Calculated properties

ordered ZnSe0.25S0.75 (P-43m, #215) by MS2 (remark: doubtful: it includes the strain energy of another functional's geometry) => ΔHf -0.7 eV per atom